Calculated properties

crystal; space group; case; functional; valence band maximum below the vacuum level [eV]
Ag₃AsS₄; Pmn2₁; (100) surface, 3.9 Å film; r²SCAN; 5.68
NaCrF₆; Fm3̄m; (001) surface, 8.1 Å film; r2SCAN-L; 7.73
SrGeF; -; slab cut parallel to the (112̄0) plane, about 8 Å thick (on the ordered crystal's own axes), with Sn for the outermost Ge; r²SCAN; 3.64
PaCl₄; -; slab cut parallel to the (001) plane, about 8 Å thick; SCAN+rVV10; 4.96
AgBSe₂; -; slab cut parallel to the (110) plane, about 8 Å thick (on the ordered crystal's own axes), with Te for the outermost Se; HSE; 5.67
K₂BaCd₂Te₄; C2/m; (010) surface, 6.9 Å film; HISS; 3.63
ScSeS; P1̄; (010) surface, 9.6 Å film; HISS; 6.57
CuAlSe2; P42/m; (101) surface, 4.2 Å film; PBEsol+D3(BJ); 5.25